Computed values

formula, symmetry, method, result
PdAu8Zn2, "C2/m, #12", DFT (r2SCAN), interband imaginary permittivity ε″ at 3 eV 7.8; interband imaginary permittivity ε″ at 5 eV 5.1
ScMgZn2, "P6_3/mmc, #194", DFT (r2SCAN), interband imaginary permittivity ε″ at 3 eV 15; interband imaginary permittivity ε″ at 5 eV 8.6
Ni2CuAl3, P4/mmm, DFT (r2SCAN), interband imaginary permittivity ε″ at 3 eV 13; interband imaginary permittivity ε″ at 5 eV 9.7
NiPt2Zn3, "P4/mmm, #123", DFT (r2SCAN), interband imaginary permittivity ε″ at 3 eV 9.8; interband imaginary permittivity ε″ at 5 eV 6.9
La2Pt3CuSi4, "P-4m2, #115", DFT (r2SCAN), interband imaginary permittivity ε″ at 0.5 eV 49; interband imaginary permittivity ε″ at 0.75 eV 34; interband imaginary permittivity ε″ at 1 eV 26; interband imaginary permittivity ε″ at 1.25 eV 21; interband imaginary permittivity ε″ at 1.5 eV 15; interband imaginary permittivity ε″ at 2 eV 12
Y2AgSi2, P4/mbm, DFT (r2SCAN), interband imaginary permittivity ε″ at 3 eV 13; interband imaginary permittivity ε″ at 5 eV 8.6
Sc2Ir5Ge, "Pbam, #55", DFT (r2SCAN), interband imaginary permittivity ε″ at 3 eV 24; interband imaginary permittivity ε″ at 5 eV 12
La2PdPt3Sn4, "P-4m2, #115", DFT (r2SCAN), interband imaginary permittivity ε″ at 0.5 eV 70; interband imaginary permittivity ε″ at 0.75 eV 36; interband imaginary permittivity ε″ at 1 eV 27; interband imaginary permittivity ε″ at 1.25 eV 19; interband imaginary permittivity ε″ at 1.5 eV 16; interband imaginary permittivity ε″ at 2 eV 15